Calculated properties

* AuRh$_{2}$Cr (P4/mmm), gold-197 Mössbauer spectra: r2SCAN electric quadrupole splitting at the gold nucleus 0.37 mm/s, principal component of the electric field gradient at the gold site 3.48 ×10²¹ V/m², EFG asymmetry parameter η at the Au site 0.00
* IrRhV$_{2}$ (P4/mmm), iridium-193 Mössbauer spectra: r2SCAN electric quadrupole splitting at the iridium nucleus 1.63 mm/s, principal component of the electric field gradient at the iridium site 10.5 ×10²¹ V/m², EFG asymmetry parameter η at the Ir site 0.26
* IrY$_{2}$Si$_{3}$ (Fmmm), iridium-193 Mössbauer spectra: r2SCAN electric quadrupole splitting at the iridium nucleus 5.54 mm/s, principal component of the electric field gradient at the iridium site 35.9 ×10²¹ V/m², EFG asymmetry parameter η at the Ir site 0.08
* IrTiFeO$_{6}$ (P$\bar{3}$1c), iridium-193 Mössbauer spectra: r2SCAN electric quadrupole splitting at the iridium nucleus 1.25 mm/s, principal component of the electric field gradient at the iridium site 8.09 ×10²¹ V/m², EFG asymmetry parameter η at the Ir site 0.00
* AlIrBa (Pnma), iridium-193 Mössbauer spectra: r2SCAN electric quadrupole splitting at the iridium nucleus -1.68 mm/s, principal component of the electric field gradient at the iridium site -9.68 ×10²¹ V/m², EFG asymmetry parameter η at the Ir site 0.89
* BaAu2P (I-4m2), 197Au Mössbauer spectrum: r2SCAN+rVV10 electric quadrupole splitting at the gold nucleus 5.20 mm/s, principal component of the electric field gradient at the gold site 45.8 ×10²¹ V/m², EFG asymmetry parameter η at the Au site 0.66
* Zn$_{8}$Au$_{2}$Co (Immm), gold-197 Mössbauer spectra: r2SCAN electric quadrupole splitting at the gold nucleus 1.26 mm/s, principal component of the electric field gradient at the gold site 11.4 ×10²¹ V/m², EFG asymmetry parameter η at the Au site 0.47
* IrV$_{2}$C (R$\bar{3}$m), iridium-193 Mössbauer spectra: r2SCAN electric quadrupole splitting at the iridium nucleus -2.03 mm/s, principal component of the electric field gradient at the iridium site -13.2 ×10²¹ V/m², EFG asymmetry parameter η at the Ir site 0.00
* AuNi$_{4}$Sc$_{5}$ (P4/mmm), gold-197 Mössbauer spectra: r2SCAN electric quadrupole splitting at the gold nucleus -0.69 mm/s, principal component of the electric field gradient at the gold site -6.54 ×10²¹ V/m², EFG asymmetry parameter η at the Au site 0.00
* Zr4IrC2 (Cmcm), 193Ir Mössbauer spectrum: r2SCAN electric quadrupole splitting at the iridium nucleus -5.86 mm/s, principal component of the electric field gradient at the iridium site -35.4 ×10²¹ V/m², EFG asymmetry parameter η at the Ir site 0.68
* SrYAuSe3 (Cmcm), 197Au Mössbauer spectrum: r2SCAN+rVV10 electric quadrupole splitting at the gold nucleus 1.18 mm/s, principal component of the electric field gradient at the gold site 10.1 ×10²¹ V/m², EFG asymmetry parameter η at the Au site 0.81
* Au$_{6}$Rb$_{12}$O (R$\bar{3}$), gold-197 Mössbauer spectra: r2SCAN electric quadrupole splitting at the gold nucleus -0.50 mm/s, principal component of the electric field gradient at the gold site -4.65 ×10²¹ V/m², EFG asymmetry parameter η at the Au site 0.30
* Ga$_{2}$AuAgSc$_{4}$ (R$\bar{3}$m), gold-197 Mössbauer spectra: r2SCAN electric quadrupole splitting at the gold nucleus 0.27 mm/s, principal component of the electric field gradient at the gold site 2.59 ×10²¹ V/m², EFG asymmetry parameter η at the Au site 0.00
* AuPd$_{4}$ (Immm), gold-197 Mössbauer spectra: r2SCAN electric quadrupole splitting at the gold nucleus -0.13 mm/s, principal component of the electric field gradient at the gold site -1.16 ×10²¹ V/m², EFG asymmetry parameter η at the Au site 0.66
* La2Rh4AuSn3 (P-4m2), 197Au Mössbauer spectrum: r2SCAN electric quadrupole splitting at the gold nucleus 0.18 mm/s, principal component of the electric field gradient at the gold site 1.73 ×10²¹ V/m², EFG asymmetry parameter η at the Au site 0.00
* LaIrGeN (P4/nmm), 193Ir Mössbauer spectrum: r2SCAN electric quadrupole splitting at the iridium nucleus 1.83 mm/s, principal component of the electric field gradient at the iridium site 11.9 ×10²¹ V/m², EFG asymmetry parameter η at the Ir site 0.00
* Ba4AuBi2As2 (C2/m), 197Au Mössbauer spectrum: r2SCAN+rVV10 electric quadrupole splitting at the gold nucleus -6.78 mm/s, principal component of the electric field gradient at the gold site -63.9 ×10²¹ V/m², EFG asymmetry parameter η at the Au site 0.08
* SrNiIrB2 (I-4m2), 193Ir Mössbauer spectrum: r2SCAN electric quadrupole splitting at the iridium nucleus 2.97 mm/s, principal component of the electric field gradient at the iridium site 19.2 ×10²¹ V/m², EFG asymmetry parameter η at the Ir site 0.00
* Al$_{2}$AuMg$_{6}$ (P$\bar{6}$2m), gold-197 Mössbauer spectra: r2SCAN electric quadrupole splitting at the gold nucleus 1.41 mm/s, principal component of the electric field gradient at the gold site 13.3 ×10²¹ V/m², EFG asymmetry parameter η at the Au site 0.00
* AuCs$_{6}$Br$_{3}$F$_{2}$ (C2/m), gold-197 Mössbauer spectra: r2SCAN+rVV10 electric quadrupole splitting at the gold nucleus 0.44 mm/s, principal component of the electric field gradient at the gold site 3.78 ×10²¹ V/m², EFG asymmetry parameter η at the Au site 0.81
* Sn$_{3}$Au$_{4}$ (I$\bar{4}$3d), gold-197 Mössbauer spectra: r2SCAN electric quadrupole splitting at the gold nucleus 0.50 mm/s, principal component of the electric field gradient at the gold site 4.67 ×10²¹ V/m², EFG asymmetry parameter η at the Au site 0.00
* Pd$_{3}$IrSr$_{2}$As$_{4}$ (P$\bar{4}$m2), iridium-193 Mössbauer spectra: r2SCAN electric quadrupole splitting at the iridium nucleus -0.85 mm/s, principal component of the electric field gradient at the iridium site -5.52 ×10²¹ V/m², EFG asymmetry parameter η at the Ir site 0.00
* IrNaF$_{6}$ (C2/m), iridium-193 Mössbauer spectra: r2SCAN electric quadrupole splitting at the iridium nucleus 7.17 mm/s, principal component of the electric field gradient at the iridium site 46.4 ×10²¹ V/m², EFG asymmetry parameter η at the Ir site 0.04
* Al$_{3}$CuIr$_{2}$Zr$_{3}$ (P$\bar{6}$2m), iridium-193 Mössbauer spectra: r2SCAN electric quadrupole splitting at the iridium nucleus 6.83 mm/s, principal component of the electric field gradient at the iridium site 44.3 ×10²¹ V/m², EFG asymmetry parameter η at the Ir site 0.00
* Zn$_{10}$Au$_{6}$Pt (P$\bar{3}$1m), gold-197 Mössbauer spectra: r2SCAN electric quadrupole splitting at the gold nucleus -1.27 mm/s, principal component of the electric field gradient at the gold site -11.7 ×10²¹ V/m², EFG asymmetry parameter η at the Au site 0.38
* AuLa$_{2}$Ge$_{3}$ (C2/m), gold-197 Mössbauer spectra: r2SCAN electric quadrupole splitting at the gold nucleus 1.05 mm/s, principal component of the electric field gradient at the gold site 9.86 ×10²¹ V/m², EFG asymmetry parameter η at the Au site 0.15
* Ir$_{2}$RuSc$_{3}$Ge$_{3}$ (Amm2), iridium-193 Mössbauer spectra: r2SCAN electric quadrupole splitting at the iridium nucleus 2.59 mm/s, principal component of the electric field gradient at the iridium site 16.4 ×10²¹ V/m², EFG asymmetry parameter η at the Ir site 0.38
* LaTiTaIr2 (I-4m2), 193Ir Mössbauer spectrum: r2SCAN electric quadrupole splitting at the iridium nucleus -3.71 mm/s, principal component of the electric field gradient at the iridium site -23.8 ×10²¹ V/m², EFG asymmetry parameter η at the Ir site 0.27
* Al$_{2}$AuCu$_{8}$ (C2/m), gold-197 Mössbauer spectra: r2SCAN electric quadrupole splitting at the gold nucleus 0.51 mm/s, principal component of the electric field gradient at the gold site 4.21 ×10²¹ V/m², EFG asymmetry parameter η at the Au site 0.92
* Sc5Ir2In4 (Pbam), 193Ir Mössbauer spectrum: r2SCAN electric quadrupole splitting at the iridium nucleus 3.94 mm/s, principal component of the electric field gradient at the iridium site 24.1 ×10²¹ V/m², EFG asymmetry parameter η at the Ir site 0.61
* Ga$_{3}$IrBa$_{4}$ (Pmm2), iridium-193 Mössbauer spectra: r2SCAN electric quadrupole splitting at the iridium nucleus 2.95 mm/s, principal component of the electric field gradient at the iridium site 17.3 ×10²¹ V/m², EFG asymmetry parameter η at the Ir site 0.83
* Bi$_{4}$Au$_{3}$Pr$_{3}$ (I$\bar{4}$3d), gold-197 Mössbauer spectra: r2SCAN+rVV10 electric quadrupole splitting at the gold nucleus -0.15 mm/s, principal component of the electric field gradient at the gold site -1.44 ×10²¹ V/m², EFG asymmetry parameter η at the Au site 0.00